Crystal	Symmetry	System	Theory	Remark	Result
ScTiAl₆	#123	-	TM	-	density of states within about 0.4 eV of the Fermi level 0.420 states/eV per atom
ZrPdAg	P63/mmc	neutral Pd-on-Zr antisite, 36-atom cell	r2SCAN+SOC	-	density of states within about 0.4 eV of the Fermi level 0.658 states/eV per atom
Ca₃Ga₂Ge₄	#12	(0 1 0) surface, 4.1 Å thick layer	DFT-PBEsol	-	electron affinity 3.79 eV
AlBAs2	P-4m2	P substituting for As (next to 2 Al and 2 B), 1 in 16	DFT (r2SCAN)	-	substitution energy -0.35 eV
Pt₁₀LiPdAg₄	#65	-	OFR2	-	theoretical band gap 0.00 eV
SnPt₂Se₆	#162	2D form, number of layers: 2	HSE06+D3	-	theoretical smallest direct gap 1.999 eV
Sr3V2O8	R-3m	Br substituting for O (2-fold site), 1 in 16	DFT (r2SCAN)	-	lattice constant a 5.681 Å; lattice constant c 20.73 Å; change in volume per atom 5.675 %
CrAu₆In	#123	substitutional Co on the Cr site, 1 of 4 replaced	hybrid DFT (HSE06)	not the ground state	substitution energy 0.19 eV
BaPt₂Ga₂	#139	neutral missing Ga atom, 25 atoms per supercell	OFR2	-	density of states within about 0.4 eV of the Fermi level 0.503 states/eV per atom
ZrNb₂Si₂C₅	#156	substitutional N on the C site (next to 3 Nb and 1 Si), 1 of 20 replaced	DFT (r2SCAN)	-	lattice constant a 3.282 Å; lattice constant c 13.92 Å; mean distance from the doped site to its 4 nearest neighbours 2.023 Å; change in volume per atom -0.502 %
W₈Mo	#139	-	EAM (force field)	-	volume 15.9 Å³/atom
Ba₂In₃Bi₂	-	(100)-oriented film, thickness: approx. 12 Å, indexing: ordered cell, substitution: Sb for outermost Bi	BEEF-vdW	-	work function 3.54 eV
AuSn₂Sb	#166	neutral Sb on the Au site, 28 atoms per supercell	DFT (r2SCAN)	-	mean outward shift of the defect site's first shell of neighbours 0.152 Å; largest shift of a host atom 0.162 Å
Fe₅Co₃PdNi	#99	(1 1 0) surface, 7.6 Å thick layer	hybrid DFT (HSE06)	-	work function 4.70 eV
BaMgBiH	#156	-	PET-OMAD-S (machine-learned potential)	-	elastic constant C44 23.67 GPa; Poisson's ratio (Hill average) 0.247; longitudinal speed of sound in a polycrystal 2.963 km/s; transverse speed of sound in a polycrystal 1.717 km/s; elastic Debye temperature 191.4 K
Nb₅Ir₄Rh	#123	(1 0 1) surface, 8.4 Å thick layer	optB88-vdW	-	work function 4.04 eV